Simulation summary

The (100) facet of Nb3Al2 (space group P4/mbm, #127) (film thickness 7.0 Å) was studied in AM05, where its work function equals 3.77 eV.
A neutral Sn_{Ga} center in Nb5GaSn2 (space group C2/c, #15) (32-atom supercell, referenced to the pure elements) was studied in PET-OMat-S (machine-learned potential), where its formation energy equals 0.90 eV.
ordered In0.8Al0.2P0.2As0.8 (space group I-4m2, #119) was studied in HSE06, where its lattice constant a equals 4.228 Å, its lattice constant c equals 29.89 Å, its density equals 5.079 g/cm³, its mean distance to the nearest neighbour equals 2.569 Å and its shortest distance between two atoms equals 2.496 Å.
Within PBEsol, a Pb_{Sb} center in half-Heusler DyPtSb (site fraction 1/8) is found to have a density of states within about 0.4 eV of the Fermi level of 1.825 states/eV per atom, a spin polarisation near the Fermi level of -83.01 %, a net spin moment of the cell of 39.32 μB and a largest spin moment on one atom of 4.813 μB.
Within HSE06, Cu substituting for Ti in B2 TiRu (space group Pm-3m) (25% Cu) is found to have a density of states within about 0.4 eV of the Fermi level of 0.544 states/eV per atom.
Within HSE06, Ge3SeTe2 (space group P3m1, #156) (remark: doubtful: it includes the strain energy of another functional's geometry) is found to have a formation energy of -0.09 eV/atom.
A vanadium atom occupying a Ti lattice site in Heusler TiCu2Al (dopant: V, 25%) was studied in PBEsol, where its density of states within about 0.4 eV of the Fermi level equals 0.551 states/eV per atom, its spin polarisation near the Fermi level equals 27.07 % and its largest spin moment on one atom equals 1.473 μB.
Within r2SCAN+D3(BJ)+SOC, the (001) facet of ZrTa8Nb2 (space group C2/m, #12) (film thickness 7.1 Å) is found to have a theoretical band gap of 0.00 eV.
Hg2Ge2P3As (space group C2) was studied in r2SCAN, where its lattice constant a equals 12.41 Å, its lattice constant b equals 5.775 Å and its lattice constant c equals 5.807 Å.
The (100) facet of UPAs (space group P4/nmm, #129) (film thickness 9.5 Å) was studied in PBEsol, where its mean distance to the nearest neighbour equals 2.657 Å, its distance between the film's outermost nuclei equals 7.662 Å and its shortest distance between two atoms equals 2.594 Å.
A neutral Sr_{Mg} center in Sr3MgAl8 (space group R3m, #160) (48-atom supercell, referenced to the pure elements) was studied in LDA (remark: doubtful: it includes the strain energy of another functional's geometry), where its formation energy equals -1.31 eV.
The (100) surface of YScSi (space group I4/mmm) (8.3 Å film) was studied in rMS-RPBEl, where its theoretical band gap equals 0.00 eV.
The (111) facet of Rh3Ni (space group Pm-3m, #221) (film thickness 6.4 Å) was studied in PBEsol, where its mean distance to the nearest neighbour equals 2.580 Å, its distance between the film's outermost nuclei equals 4.202 Å and its shortest distance between two atoms equals 2.569 Å.
A Re_{Co} center in Mn2CoAl (space group F-43m, #216) (site fraction 1/8) was studied in PBEsol (remark: doubtful), where its substitution energy equals 1.23 eV.
The (10-11) facet of V6Fe7 (space group R-3m, #166) (film thickness 3.9 Å) was studied in r2SCAN (remark: doubtful), where its mean distance to the nearest neighbour equals 2.402 Å, its distance between the film's outermost nuclei equals 3.278 Å and its shortest distance between two atoms equals 2.315 Å.
Ti substituting for Lu in scheelite-type LuVO4 (space group I41/a) (1 in 4) was studied in HSE06, where its theoretical gap between filled and empty levels equals 2.261 eV, its net spin moment of the cell equals 1 μB and its largest spin moment on one atom equals 0.772 μB.
Within r2SCAN, Y6Ga2Se9S3 (space group P1) is found to have a volume of 25.3 Å³/atom.
The (010) facet of CaLaAgTe3 (space group P2_1/m, #11) (film thickness 8.7 Å) was studied in HSE12s, where its electron affinity equals 3.59 eV.
Sc2Pt10SbAs (space group I4/mmm) was studied in PBEsol, where its volume equals 16.5 Å³/atom.
Within HISS, CaO2 (space group Immm) is found to have a bulk modulus of 104 GPa.
The (010) facet of Au2Ag3 (space group Immm, #71) (film thickness 8.2 Å) was studied in r2SCAN+rVV10 (remark: doubtful: it includes the strain energy of another functional's geometry), where its surface energy equals 1.31 J/m2.
The (001) facet of ordered CdS0.5Se0.5 (space group Pmmn, #59) (film thickness 7.8 Å) was studied in LDA (remark: doubtful: it includes the strain energy of another functional's geometry), where its surface energy equals 0.63 J/m2.
The (311) surface of L12 Pt3In (space group Pm-3m) (4.8 Å film) was studied in SG4 (remark: doubtful: it includes the strain energy of another functional's geometry), where its surface energy equals 1.90 J/m2.
CdIn2SnAs3P (space group Cm) was studied in PBEsol, where its bulk modulus equals 58 GPa.
The (100) facet of NbPd7 (space group I4/mmm, #139) (film thickness 3.9 Å) was studied in vdW-DF3-opt1 (remark: doubtful: it includes the strain energy of another functional's geometry), where its surface energy equals 2.06 J/m2.
Within r2SCAN, the (110) surface of BaRu2O8 (space group C2/m) (4.7 Å film) is found to have a density of states within about 0.2 eV of the Fermi level of 0.626 states/eV per atom, a spin polarisation near the Fermi level of 99.73 % and a largest spin moment on one atom of 0.451 μB.
Se substituting for S (next to 2 Te and 1 Zr) in a sheet of ZrTeS4 (1 in 48) was studied in r2SCAN (remark: doubtful: the cells may differ in a second way, such as a distortion that only some of them made, so their differences needn't come from the stated change), where its ionization energy equals 6.28 eV.
Within PET-OMat-S (machine-learned potential), ordered Sr0.5Ca0.5Si0.5Ge0.5N (space group Pm, #6) is found to have a volume of 17.0 Å³/atom.
Nb6VPd (space group I4/mmm, #139) was studied in PBEsol, where its volume equals 16.7 Å³/atom.
The (110) facet of GdCuS2 (space group P2_1/c, #14) (film thickness 9.3 Å) was studied in HSE06, where its net magnetic moment equals 1.75 μB/atom.
The (11-20) facet of AuInSb (space group P3m1, #156) (film thickness 10.1 Å) was studied in PBEsol, where its density of states within about 0.2 eV of the Fermi level equals 0.473 states/eV per atom.
MgLaRhSi2 (space group I-4m2, #119) was studied in HISS, where its density of states within about 0.2 eV of the Fermi level equals 0.276 states/eV per atom.